Relaxed structures from a DFT study of Ni at the coincidence interface of Ir(111) with β-Si3N4(0001)

They can include metastable forms and reference structures, such as a clean host or a free molecule. Learned potentials proposed many of the starting structures, and made any amorphous part.

A periodic cell (Ir124N96NiSi72, net moment 1 μB), relaxed in r2SCAN with the first 67 atoms held:
293
Lattice="13.5935 0 0 -6.7967 11.7723 0 -0.6622 -0.2067 22.9038" pbc="T T T"
Ir -0.175 1.789 1.442
Ir 5.171 1.795 1.435
Ir 10.735 1.868 1.389
Ir 0.954 4.197 1.37
Ir -2.969 6.338 1.383
Ir -3.002 11.196 1.44
Ir -0.253 11.193 1.434
Ir 9.219 4.051 1.47
Ir 7.773 6.46 1.53
Ir -0.32 6.565 1.455
Ir 2.485 6.605 1.521
Ir 5.256 11.116 1.526
Ir -1.621 4.132 1.635
Ir 3.691 4.161 1.587
Ir 6.486 4.155 1.584
Ir -4.312 8.729 1.578
Ir 1.13 8.877 1.57
Ir 3.842 8.855 1.643
Ir -5.702 11.151 1.582
Ir 2.544 11.29 1.57
Ir 2.469 1.737 1.694
Ir 7.839 1.787 1.68
Ir 5.148 6.513 1.658
Ir 6.515 8.815 1.656
Ir -1.596 8.893 1.679
Si 2.797 -0.15 20.997
N 4.523 0.003 20.964
N 11.264 1.145 21
N 2.027 1.412 20.97
N 6.979 1.462 20.963
Si 5.244 1.575 20.997
N 0.154 5.288 21.009
N 8.917 5.367 21.014
N -2.249 8.92 20.965
N 1.953 9.21 21.017
N 6.962 9.413 21.047
Si -1.275 10.36 20.984
Si -1.239 2.528 21.108
Si 9.57 3.732 21.108
N 4.636 4.958 21.062
Si -1.589 5.54 21.111
Si 5.614 6.447 21.135
Si 2.742 7.613 21.112
Si 5.185 9.518 21.121
N -2.284 3.933 21.216
N 4.514 7.858 21.194
N 8.872 -0.081 22.366
Si 10.645 0.282 22.378
Si 7.887 1.444 22.43
Si 1.595 2.211 22.436
N 4.719 2.359 22.413
N 2.426 3.825 22.381
Si 4.23 4.003 22.446
Si 1.222 5.179 22.379
Si 8.481 6.345 22.387
N 6.786 6.453 22.375
N 2.162 6.594 22.355
N -4.546 8.063 22.375
Si -2.733 8.147 22.429
Si -5.604 9.538 22.435
Si 1.342 10.043 22.408
N -0.333 10.408 22.403
N 4.593 10.528 22.363
N -4.419 10.777 22.409
N -0.151 2.511 22.5
N 9.013 2.805 22.5
N -2.12 6.487 22.5
Ir 11.981 1.027 3.638
Ir 1.073 5.694 3.635
Ir 9.275 5.687 3.648
Ir 3.865 0.973 3.741
Ir 6.498 0.972 3.744
Ir -1.624 10.466 3.741
Ir 1.071 0.993 3.8
Ir 9.279 1.035 3.809
Ir -0.26 3.345 3.79
Ir 2.428 3.344 3.832
Ir 5.148 3.352 3.759
Ir 7.904 3.369 3.789
Ir 10.621 3.365 3.811
Ir -1.615 5.698 3.787
Ir 3.775 5.712 3.784
Ir 6.528 5.688 3.79
Ir -2.97 8.033 3.81
Ir -0.251 8.047 3.773
Ir 7.906 8.029 3.77
Ir 2.437 8.076 3.772
Ir 5.168 8.063 3.834
Ir -4.337 10.392 3.753
Ir 1.114 10.44 3.754
Ir 6.551 10.422 3.805
Ir 3.841 10.455 3.765
Ir 7.906 0.229 5.939
Ir -0.278 0.205 6.017
Ir 2.438 0.215 5.975
Ir 5.167 0.22 5.991
Ir 10.634 0.205 5.987
Ir -1.625 2.548 5.978
Ir 1.082 2.558 6.01
Ir 3.811 2.557 5.98
Ir 6.547 2.567 5.973
Ir 9.263 2.589 6.008
Ir -2.992 4.938 5.986
Ir -0.244 4.919 5.972
Ir 2.453 4.933 5.973
Ir 5.151 4.911 5.984
Ir 7.883 4.941 5.992
Ir -4.364 7.268 5.959
Ir -1.609 7.262 5.961
Ir 1.126 7.278 5.978
Ir 3.801 7.285 6.031
Ir 6.525 7.269 6.027
Ir -5.701 9.624 5.992
Ir -2.99 9.626 5.957
Ir -0.267 9.632 5.955
Ir 2.459 9.638 5.978
Ir 5.181 9.63 6.038
Ir -0.247 6.492 8.142
Ir -1.629 8.826 8.126
Ir 1.09 8.84 8.148
Ir -2.983 11.18 8.132
Ir -0.188 11.253 8.141
Ir 2.475 1.756 8.231
Ir 5.192 1.788 8.179
Ir 7.915 1.798 8.189
Ir 10.649 1.797 8.223
Ir 1.095 4.149 8.203
Ir 3.798 4.136 8.186
Ir 6.539 4.136 8.187
Ir -1.606 4.151 8.158
Ir 9.263 4.165 8.225
Ir -3.051 6.538 8.202
Ir 5.152 6.481 8.215
Ir -4.349 8.829 8.241
Ir 3.802 8.833 8.229
Ir 6.514 8.842 8.243
Ir -5.711 11.223 8.23
Ir 2.48 11.207 8.154
Ir -0.273 1.759 8.254
Ir 2.427 6.489 8.347
Ir 7.896 6.53 8.27
Ir 5.172 11.161 8.33
Ir -1.67 5.826 10.249
Ir -1.485 10.419 10.172
Ir 9.293 0.997 10.33
Ir 2.457 3.336 10.341
Ir -0.287 8.036 10.299
Ir -4.334 10.458 10.344
Ir 3.929 0.912 10.399
Ir 6.714 0.977 10.441
Ir -0.241 3.268 10.412
Ir 5.215 3.291 10.406
Ir 7.946 3.359 10.417
Ir 10.682 3.428 10.417
Ir 6.535 5.697 10.379
Ni 5.044 7.959 10.382
Ir 1.167 10.388 10.35
Ir 11.902 0.935 10.485
Ir 1.175 1.059 10.494
Ir 3.8 5.555 10.468
Ir 9.208 5.811 10.507
Ir 7.827 8.111 10.502
Ir 6.583 10.428 10.494
Ir 0.978 5.626 10.579
Ir -2.929 8.202 10.567
Ir 3.809 10.33 10.633
Ir 2.304 7.994 10.651
N 2.176 9.65 11.954
N 7.003 9.278 12.328
Si 5.175 1.829 12.412
Si 5.776 6.334 12.447
N 4.762 7.818 12.431
Si 5.228 9.499 12.409
Si -1.434 10.382 12.438
N 4.325 0.195 12.492
N 11.578 1.088 12.505
N 1.699 1.241 12.497
N 6.81 1.336 12.502
Si -1.176 2.576 12.495
Si 9.376 3.756 12.453
N -2.399 3.866 12.505
N 0.152 5.418 12.519
N 8.985 5.411 12.522
Si -1.573 5.519 12.498
Si 3.23 6.901 12.497
N -2.337 8.896 12.484
Si -4.205 11.553 12.45
N 4.256 5.402 12.636
Si 1.55 10.215 13.635
N 9.076 0.043 13.676
N -0.244 10.324 13.741
Si 10.864 0.204 13.776
Si 7.956 1.414 13.775
Si 1.465 2.3 13.819
N 2.204 3.912 13.765
N -4.574 7.861 13.822
Si -2.823 8.013 13.845
Si -5.593 9.279 13.798
N -0.238 2.616 13.948
N 4.711 2.635 13.875
N 8.947 2.869 13.875
Si 3.916 4.19 13.877
Si 1.159 5.339 13.87
Si 8.376 6.247 13.87
N 6.626 6.332 13.935
N -2.097 6.407 13.903
N 2.239 6.746 13.901
N 4.76 10.347 13.858
N -4.582 10.684 13.9
N 2.006 9.314 15.136
N 4.516 0.013 15.205
Si -1.23 10.328 15.232
N 11.323 1.044 15.268
N 2.002 1.444 15.273
N 6.992 1.442 15.261
Si 5.231 1.658 15.26
Si -1.263 2.505 15.328
Si 9.516 3.739 15.302
N -2.314 3.926 15.296
N 4.488 5.001 15.328
N 0.183 5.39 15.323
N 8.826 5.362 15.321
Si -1.586 5.547 15.328
Si 5.556 6.411 15.323
Si 2.734 7.69 15.262
N 4.508 7.851 15.251
N -2.269 8.886 15.278
N 6.996 9.283 15.261
Si 5.24 9.47 15.286
Si -4.059 11.596 15.281
Si 1.532 10.159 16.633
N 9.044 0.005 16.665
Si 10.81 0.188 16.698
Si 7.994 1.438 16.691
Si 1.517 2.318 16.71
N 4.749 2.509 16.714
N 9.024 2.884 16.744
N 2.239 3.945 16.723
Si 4.006 4.126 16.748
Si 1.198 5.389 16.732
Si 8.32 6.232 16.739
N 2.216 6.85 16.72
N -4.553 7.855 16.726
Si -2.787 8.042 16.716
Si -5.601 9.287 16.707
N -0.236 10.316 16.667
N 4.745 10.339 16.724
N -4.57 10.739 16.716
N -0.254 2.483 16.758
N -2.061 6.42 16.762
N 6.549 6.406 16.76
N 4.515 0.005 18.112
N 11.32 1.042 18.146
N 2.006 1.446 18.146
N 7.009 1.456 18.137
Si 5.235 1.629 18.141
N -2.267 8.892 18.145
N 2.013 9.295 18.105
Si -1.232 10.342 18.117
Si -4.052 11.594 18.144
Si -1.245 2.491 18.195
Si 9.54 3.744 18.188
N -2.287 3.929 18.216
N 4.527 4.978 18.188
N 0.204 5.396 18.171
N 8.799 5.358 18.174
Si -1.565 5.552 18.199
Si 5.558 6.429 18.204
Si 2.746 7.676 18.168
N 4.51 7.859 18.195
N 6.996 9.315 18.158
Si 5.226 9.48 18.179
N 9.05 0 19.612
Si 10.815 0.194 19.584
Si 8.011 1.446 19.57
Si 1.519 2.319 19.581
N -0.253 2.481 19.638
N 4.747 2.495 19.58
N 9.039 2.897 19.634
N 2.253 3.944 19.644
Si 4.036 4.119 19.623
Si 1.201 5.379 19.598
Si 8.319 6.23 19.603
N -2.049 6.415 19.64
N 6.559 6.431 19.633
N 2.248 6.809 19.606
N -4.56 7.859 19.635
Si -2.786 8.034 19.578
Si -5.608 9.312 19.603
Si 1.522 10.142 19.564
N -0.238 10.331 19.554
N 4.728 10.345 19.614
N -4.555 10.738 19.579

A periodic cell (Ir124N96NiSi72), relaxed in r2SCAN with the first 67 atoms held:
293
Lattice="13.5935 0 0 -6.7967 11.7723 0 -0.6622 -0.2067 22.9038" pbc="T T T"
Ir -0.175 1.789 1.442
Ir 5.171 1.795 1.435
Ir 10.735 1.868 1.389
Ir 0.954 4.197 1.37
Ir -2.969 6.338 1.383
Ir -3.002 11.196 1.44
Ir -0.253 11.193 1.434
Ir 9.219 4.051 1.47
Ir 7.773 6.46 1.53
Ir -0.32 6.565 1.455
Ir 2.485 6.605 1.521
Ir 5.256 11.116 1.526
Ir -1.621 4.132 1.635
Ir 3.691 4.161 1.587
Ir 6.486 4.155 1.584
Ir -4.312 8.729 1.578
Ir 1.13 8.877 1.57
Ir 3.842 8.855 1.643
Ir -5.702 11.151 1.582
Ir 2.544 11.29 1.57
Ir 2.469 1.737 1.694
Ir 7.839 1.787 1.68
Ir 5.148 6.513 1.658
Ir 6.515 8.815 1.656
Ir -1.596 8.893 1.679
Si 2.797 -0.15 20.997
N 4.523 0.003 20.964
N 11.264 1.145 21
N 2.027 1.412 20.97
N 6.979 1.462 20.963
Si 5.244 1.575 20.997
N 0.154 5.288 21.009
N 8.917 5.367 21.014
N -2.249 8.92 20.965
N 1.953 9.21 21.017
N 6.962 9.413 21.047
Si -1.275 10.36 20.984
Si -1.239 2.528 21.108
Si 9.57 3.732 21.108
N 4.636 4.958 21.062
Si -1.589 5.54 21.111
Si 5.614 6.447 21.135
Si 2.742 7.613 21.112
Si 5.185 9.518 21.121
N -2.284 3.933 21.216
N 4.514 7.858 21.194
N 8.872 -0.081 22.366
Si 10.645 0.282 22.378
Si 7.887 1.444 22.43
Si 1.595 2.211 22.436
N 4.719 2.359 22.413
N 2.426 3.825 22.381
Si 4.23 4.003 22.446
Si 1.222 5.179 22.379
Si 8.481 6.345 22.387
N 6.786 6.453 22.375
N 2.162 6.594 22.355
N -4.546 8.063 22.375
Si -2.733 8.147 22.429
Si -5.604 9.538 22.435
Si 1.342 10.043 22.408
N -0.333 10.408 22.403
N 4.593 10.528 22.363
N -4.419 10.777 22.409
N -0.151 2.511 22.5
N 9.013 2.805 22.5
N -2.12 6.487 22.5
Ir 11.975 1.026 3.643
Ir 1.07 5.695 3.637
Ir 9.271 5.687 3.649
Ir 3.857 0.971 3.745
Ir 6.494 0.971 3.747
Ir 5.143 3.345 3.75
Ir -4.335 10.393 3.745
Ir 1.102 10.445 3.742
Ir -1.628 10.464 3.748
Ir 1.075 0.989 3.808
Ir 9.264 1.028 3.822
Ir -0.265 3.344 3.792
Ir 2.424 3.343 3.832
Ir 7.898 3.368 3.789
Ir 10.617 3.362 3.811
Ir -1.618 5.701 3.799
Ir 3.77 5.712 3.784
Ir 6.524 5.686 3.79
Ir -2.974 8.032 3.81
Ir -0.255 8.049 3.777
Ir 7.903 8.03 3.772
Ir 2.431 8.078 3.775
Ir 5.165 8.064 3.826
Ir 6.546 10.423 3.803
Ir 3.835 10.453 3.768
Ir -0.287 0.207 6.015
Ir 2.436 0.209 5.991
Ir 5.16 0.215 6.003
Ir 7.89 0.22 5.958
Ir 10.623 0.203 5.993
Ir -1.633 2.546 5.981
Ir 1.074 2.558 6.011
Ir 3.805 2.555 5.983
Ir 6.537 2.564 5.974
Ir 9.257 2.591 6.009
Ir -2.999 4.935 5.989
Ir -0.25 4.918 5.976
Ir 2.445 4.933 5.973
Ir 5.146 4.902 5.974
Ir 7.879 4.938 5.992
Ir -4.368 7.267 5.958
Ir -1.616 7.267 5.973
Ir 1.114 7.28 5.986
Ir 3.79 7.282 6.012
Ir 6.52 7.266 6.018
Ir -5.704 9.628 5.981
Ir -2.997 9.624 5.964
Ir -0.275 9.634 5.968
Ir 2.443 9.639 5.977
Ir 5.173 9.632 6.028
Ir -2.981 11.172 8.148
Ir 2.464 1.753 8.238
Ir 5.185 1.778 8.188
Ir 7.907 1.791 8.19
Ir 10.635 1.793 8.226
Ir -1.615 4.148 8.159
Ir 1.089 4.148 8.203
Ir 3.791 4.136 8.183
Ir 6.529 4.13 8.184
Ir 9.255 4.161 8.228
Ir -3.057 6.54 8.206
Ir -0.257 6.496 8.155
Ir 5.143 6.464 8.186
Ir -4.361 8.83 8.232
Ir -1.635 8.849 8.15
Ir 1.074 8.844 8.169
Ir 3.777 8.839 8.197
Ir 6.507 8.843 8.227
Ir -5.73 11.22 8.222
Ir -0.23 11.232 8.181
Ir 2.454 11.201 8.166
Ir -0.28 1.758 8.257
Ir 2.411 6.49 8.349
Ir 7.894 6.521 8.263
Ir 5.159 11.169 8.329
Ir -1.68 5.824 10.246
Ni -1.505 10.417 10.15
Ir 9.282 0.992 10.329
Ir 2.451 3.331 10.34
Ir 5.061 7.989 10.334
Ir -0.311 8.056 10.311
Ir -4.366 10.446 10.34
Ir 3.934 0.875 10.364
Ir 6.704 0.997 10.423
Ir -0.241 3.265 10.415
Ir 5.202 3.274 10.417
Ir 7.936 3.357 10.426
Ir 10.678 3.422 10.421
Ir 6.521 5.683 10.383
Ir 1.101 10.379 10.406
Ir 11.89 0.938 10.483
Ir 1.165 1.049 10.507
Ir 3.807 5.552 10.482
Ir 9.209 5.809 10.504
Ir 7.824 8.107 10.499
Ir -2.948 8.227 10.513
Ir 6.566 10.424 10.511
Ir 0.96 5.635 10.555
Ir 2.297 8 10.676
Ir 3.753 10.346 10.663
N 2.174 9.652 11.981
Si -1.316 10.362 12.333
N 4.391 0.148 12.415
Si 5.195 1.813 12.402
N -2.265 8.899 12.412
N 7.021 9.301 12.355
Si 5.252 9.522 12.435
Si -4.155 11.534 12.437
N 11.589 1.088 12.508
N 1.759 1.236 12.494
N 6.833 1.339 12.499
Si -1.163 2.572 12.497
Si 9.388 3.759 12.454
N -2.385 3.864 12.508
N 0.168 5.412 12.514
N 9.001 5.414 12.521
Si -1.555 5.514 12.491
Si 5.803 6.313 12.472
Si 3.238 6.897 12.508
N 4.787 7.821 12.468
N 4.274 5.401 12.648
Si 1.571 10.218 13.649
N 9.092 0.047 13.687
N -0.215 10.32 13.723
Si 10.873 0.213 13.783
Si 7.971 1.418 13.774
Si 1.489 2.291 13.816
N 2.22 3.908 13.763
N -4.535 7.875 13.797
Si -2.779 8.033 13.802
Si -5.564 9.29 13.803
N -0.216 2.605 13.945
N 4.717 2.616 13.866
N 8.961 2.873 13.877
Si 3.931 4.178 13.878
Si 1.172 5.332 13.868
N 6.658 6.334 13.949
Si 8.413 6.259 13.87
N -2.074 6.418 13.888
N 2.252 6.74 13.91
N 4.77 10.357 13.875
N -4.54 10.685 13.897
N 2.024 9.313 15.145
N 4.535 0.018 15.194
N 4.526 7.849 15.248
Si -1.213 10.336 15.207
N 11.336 1.051 15.273
N 2.018 1.443 15.275
N 7.006 1.445 15.26
Si 5.246 1.656 15.257
Si -1.245 2.508 15.327
Si 9.534 3.743 15.301
N -2.296 3.93 15.288
N 4.51 4.994 15.326
N 0.196 5.388 15.32
N 8.853 5.371 15.322
Si -1.571 5.554 15.319
Si 5.575 6.408 15.329
Si 2.748 7.689 15.268
N -2.246 8.892 15.252
N 7.016 9.288 15.261
Si 5.258 9.471 15.293
Si -4.036 11.599 15.28
Si 1.542 10.16 16.636
N 9.056 0.007 16.668
Si 10.821 0.191 16.7
Si 8.006 1.441 16.691
Si 1.529 2.318 16.711
N 4.761 2.509 16.711
N 9.035 2.889 16.743
N 2.251 3.946 16.721
Si 4.018 4.124 16.747
Si 1.208 5.389 16.731
Si 8.336 6.236 16.739
N 2.229 6.849 16.722
N -4.539 7.86 16.716
Si -2.771 8.048 16.697
Si -5.586 9.292 16.709
N -0.226 10.32 16.655
N 4.758 10.341 16.727
N -4.553 10.741 16.714
N -0.241 2.486 16.759
N -2.047 6.426 16.752
N 6.563 6.406 16.765
N 4.524 0.007 18.109
N 11.328 1.044 18.148
N 2.013 1.447 18.147
N 7.017 1.458 18.135
Si 5.244 1.63 18.139
N -2.258 8.894 18.133
N 2.018 9.295 18.108
Si -1.224 10.344 18.108
Si -4.042 11.596 18.145
Si -1.238 2.494 18.194
Si 9.548 3.747 18.188
N -2.28 3.932 18.212
N 4.535 4.979 18.187
N 0.212 5.397 18.168
N 8.81 5.362 18.175
Si -1.558 5.556 18.193
Si 5.566 6.429 18.205
Si 2.752 7.677 18.171
N 4.518 7.859 18.195
N 7.006 9.316 18.157
Si 5.235 9.481 18.181
N 9.053 0.001 19.613
Si 10.819 0.195 19.584
Si 8.014 1.448 19.57
Si 1.522 2.319 19.582
N -0.25 2.482 19.639
N 4.751 2.496 19.578
N 9.043 2.898 19.633
N 2.257 3.944 19.643
Si 4.039 4.119 19.622
Si 1.204 5.38 19.598
Si 8.324 6.232 19.604
N -2.043 6.417 19.636
N 6.564 6.431 19.635
N 2.252 6.809 19.606
N -4.555 7.861 19.632
Si -2.78 8.036 19.571
Si -5.603 9.313 19.604
Si 1.524 10.143 19.565
N -0.236 10.331 19.551
N 4.732 10.345 19.614
N -4.55 10.738 19.578

A periodic cell (Ir124N96NiSi72, net moment 0.8 μB), relaxed in r2SCAN with the first 67 atoms held:
293
Lattice="13.5935 0 0 -6.7967 11.7723 0 -0.6622 -0.2067 22.9038" pbc="T T T"
Ir -0.175 1.789 1.442
Ir 5.171 1.795 1.435
Ir 10.735 1.868 1.389
Ir 0.954 4.197 1.37
Ir -2.969 6.338 1.383
Ir -3.002 11.196 1.44
Ir -0.253 11.193 1.434
Ir 9.219 4.051 1.47
Ir 7.773 6.46 1.53
Ir -0.32 6.565 1.455
Ir 2.485 6.605 1.521
Ir 5.256 11.116 1.526
Ir -1.621 4.132 1.635
Ir 3.691 4.161 1.587
Ir 6.486 4.155 1.584
Ir -4.312 8.729 1.578
Ir 1.13 8.877 1.57
Ir 3.842 8.855 1.643
Ir -5.702 11.151 1.582
Ir 2.544 11.29 1.57
Ir 2.469 1.737 1.694
Ir 7.839 1.787 1.68
Ir 5.148 6.513 1.658
Ir 6.515 8.815 1.656
Ir -1.596 8.893 1.679
Si 2.797 -0.15 20.997
N 4.523 0.003 20.964
N 11.264 1.145 21
N 2.027 1.412 20.97
N 6.979 1.462 20.963
Si 5.244 1.575 20.997
N 0.154 5.288 21.009
N 8.917 5.367 21.014
N -2.249 8.92 20.965
N 1.953 9.21 21.017
N 6.962 9.413 21.047
Si -1.275 10.36 20.984
Si -1.239 2.528 21.108
Si 9.57 3.732 21.108
N 4.636 4.958 21.062
Si -1.589 5.54 21.111
Si 5.614 6.447 21.135
Si 2.742 7.613 21.112
Si 5.185 9.518 21.121
N -2.284 3.933 21.216
N 4.514 7.858 21.194
N 8.872 -0.081 22.366
Si 10.645 0.282 22.378
Si 7.887 1.444 22.43
Si 1.595 2.211 22.436
N 4.719 2.359 22.413
N 2.426 3.825 22.381
Si 4.23 4.003 22.446
Si 1.222 5.179 22.379
Si 8.481 6.345 22.387
N 6.786 6.453 22.375
N 2.162 6.594 22.355
N -4.546 8.063 22.375
Si -2.733 8.147 22.429
Si -5.604 9.538 22.435
Si 1.342 10.043 22.408
N -0.333 10.408 22.403
N 4.593 10.528 22.363
N -4.419 10.777 22.409
N -0.151 2.511 22.5
N 9.013 2.805 22.5
N -2.12 6.487 22.5
Ir 11.977 1.028 3.638
Ir 1.07 5.694 3.635
Ir 3.861 0.971 3.745
Ir 6.495 0.972 3.744
Ir 5.143 3.343 3.749
Ir 9.27 5.686 3.652
Ir -4.334 10.393 3.743
Ir 1.105 10.444 3.74
Ir -1.627 10.464 3.741
Ir 1.067 0.991 3.797
Ir 9.274 1.034 3.81
Ir -0.262 3.344 3.801
Ir 2.425 3.343 3.83
Ir 7.893 3.364 3.796
Ir 10.617 3.366 3.812
Ir -1.619 5.697 3.786
Ir 3.772 5.71 3.785
Ir 6.523 5.685 3.79
Ir -2.974 8.037 3.814
Ir -0.253 8.047 3.774
Ir 7.902 8.027 3.769
Ir 2.434 8.075 3.772
Ir 5.166 8.062 3.827
Ir 6.549 10.421 3.805
Ir 3.838 10.455 3.765
Ir 7.898 0.225 5.941
Ir -0.284 0.207 6.013
Ir 2.431 0.211 5.974
Ir 5.158 0.217 5.998
Ir 10.626 0.205 5.988
Ir -1.634 2.547 5.979
Ir 1.078 2.555 6.016
Ir 3.804 2.553 5.985
Ir 6.535 2.561 5.981
Ir 9.258 2.588 6.01
Ir -2.999 4.938 5.989
Ir -0.253 4.921 5.972
Ir 2.444 4.929 5.972
Ir 5.146 4.898 5.976
Ir 7.879 4.939 5.992
Ir -4.369 7.265 5.955
Ir -1.614 7.262 5.963
Ir 1.119 7.277 5.98
Ir 3.794 7.278 6.013
Ir 6.522 7.264 6.02
Ir -5.701 9.626 5.982
Ir -2.995 9.627 5.959
Ir -0.27 9.635 5.954
Ir 2.451 9.638 5.969
Ir 5.178 9.631 6.025
Ir -0.256 6.495 8.146
Ir -1.632 8.828 8.127
Ir 1.088 8.843 8.146
Ir -2.996 11.196 8.143
Ir 2.458 1.75 8.234
Ir 5.172 1.771 8.194
Ir 7.907 1.796 8.193
Ir 10.638 1.798 8.223
Ir 3.79 4.125 8.194
Ir 6.527 4.126 8.19
Ir -1.615 4.15 8.162
Ir 1.085 4.154 8.202
Ir 9.251 4.16 8.231
Ir -3.056 6.537 8.198
Ir 5.145 6.458 8.189
Ir -4.354 8.829 8.227
Ir 3.787 8.835 8.195
Ir 6.51 8.843 8.228
Ir -5.718 11.222 8.229
Ir 2.469 11.202 8.151
Ir -0.201 11.254 8.152
Ir -0.282 1.759 8.257
Ir 2.415 6.485 8.348
Ir 7.896 6.52 8.266
Ir 5.165 11.169 8.324
Ir -1.511 10.425 10.172
Ir 9.289 0.993 10.334
Ir 2.437 3.333 10.331
Ir -1.683 5.837 10.253
Ir -0.296 8.043 10.299
Ir 5.068 7.982 10.334
Ir -4.338 10.463 10.334
Ni 3.967 0.856 10.413
Ir 6.718 0.971 10.441
Ir 5.16 3.226 10.413
Ir -0.242 3.267 10.409
Ir 7.933 3.357 10.418
Ir 10.672 3.428 10.425
Ir 6.52 5.676 10.386
Ir 1.153 10.389 10.366
Ir 11.892 0.942 10.478
Ir 1.163 1.04 10.488
Ir 3.808 5.537 10.488
Ir 9.207 5.805 10.505
Ir 7.84 8.116 10.497
Ir 6.575 10.428 10.504
Ir 0.957 5.628 10.559
Ir -2.936 8.222 10.586
Ir 2.309 7.996 10.666
Ir 3.784 10.343 10.666
N 2.169 9.656 11.969
N 4.366 0.198 12.425
Si 5.186 1.838 12.396
N 7.021 9.307 12.351
Si 5.253 9.521 12.438
Si -1.412 10.394 12.438
Si -4.165 11.572 12.415
N 11.585 1.093 12.506
N 1.776 1.289 12.46
N 6.83 1.351 12.496
Si -1.168 2.578 12.493
Si 9.387 3.765 12.458
N -2.388 3.872 12.51
N 0.16 5.421 12.519
N 8.992 5.419 12.526
Si -1.563 5.525 12.5
Si 5.798 6.308 12.473
Si 3.236 6.899 12.507
N 4.789 7.819 12.469
N -2.32 8.91 12.49
N 4.269 5.402 12.648
Si 1.558 10.223 13.645
N 9.085 0.049 13.683
N -0.232 10.335 13.747
Si 10.87 0.215 13.779
Si 7.967 1.422 13.775
Si 1.485 2.308 13.809
N 2.215 3.922 13.771
N -4.558 7.875 13.828
Si -2.807 8.022 13.848
Si -5.569 9.303 13.801
N -0.221 2.607 13.942
N 4.72 2.63 13.874
N 8.958 2.876 13.879
Si 3.927 4.185 13.884
Si 1.166 5.342 13.871
Si 8.398 6.258 13.878
N -2.086 6.415 13.905
N 2.248 6.749 13.908
N 4.767 10.359 13.876
N -4.559 10.713 13.878
N 6.647 6.327 13.953
N 2.015 9.318 15.142
N 4.528 0.02 15.203
N 4.521 7.854 15.25
Si -1.221 10.337 15.235
N 11.332 1.051 15.271
N 7.002 1.447 15.261
N 2.014 1.453 15.267
Si 5.242 1.662 15.258
Si -1.248 2.507 15.325
Si 9.53 3.743 15.304
N -2.3 3.929 15.294
N 4.501 5.002 15.332
N 0.191 5.393 15.324
N 8.846 5.37 15.327
Si -1.576 5.552 15.329
Si 5.568 6.412 15.333
Si 2.743 7.694 15.267
N -2.257 8.893 15.282
N 7.012 9.298 15.262
Si 5.255 9.476 15.295
Si -4.046 11.608 15.272
Si 1.54 10.163 16.638
N 9.053 0.009 16.668
Si 10.818 0.193 16.699
Si 8.002 1.442 16.692
Si 1.526 2.322 16.708
N 4.757 2.512 16.714
N 9.032 2.888 16.745
N 2.248 3.949 16.725
Si 1.205 5.392 16.733
Si 8.331 6.237 16.744
N 2.225 6.853 16.722
N -4.544 7.861 16.729
Si -2.778 8.046 16.718
Si -5.59 9.294 16.709
N -0.228 10.322 16.671
N 4.753 10.343 16.729
N -4.559 10.746 16.708
N -0.244 2.486 16.757
Si 4.014 4.127 16.751
N -2.053 6.424 16.762
N 6.559 6.409 16.767
N 4.521 0.008 18.112
N 11.326 1.045 18.147
N 2.012 1.449 18.144
N 7.014 1.459 18.136
Si 5.241 1.631 18.141
N -2.26 8.895 18.147
N 2.018 9.297 18.109
Si -1.227 10.345 18.119
Si -4.045 11.597 18.141
Si -1.239 2.494 18.194
Si 9.546 3.747 18.19
N -2.281 3.931 18.215
N 4.533 4.981 18.19
N 0.21 5.398 18.17
N 8.806 5.361 18.177
Si -1.56 5.554 18.199
Si 5.563 6.431 18.207
Si 2.751 7.678 18.171
N 4.516 7.861 18.196
N 7.003 9.319 18.157
Si 5.232 9.483 18.182
N 9.053 0.002 19.612
Si 10.818 0.196 19.584
Si 8.013 1.448 19.571
Si 1.522 2.319 19.581
N -0.25 2.482 19.638
N 4.749 2.496 19.58
N 9.042 2.897 19.634
N 2.256 3.944 19.644
Si 4.038 4.119 19.624
Si 1.203 5.38 19.599
Si 8.322 6.232 19.605
N -2.046 6.416 19.64
N 6.562 6.432 19.636
N 2.251 6.809 19.607
N -4.557 7.861 19.636
Si -2.783 8.035 19.578
Si -5.604 9.314 19.604
Si 1.525 10.144 19.566
N -0.235 10.333 19.556
N 4.73 10.346 19.615
N -4.552 10.739 19.576
